compound	space group	method	average volume per atom [Å^3/atom]
NaYBi6	P4/mmm	PET-OMAD-S (machine-learned potential)	29.1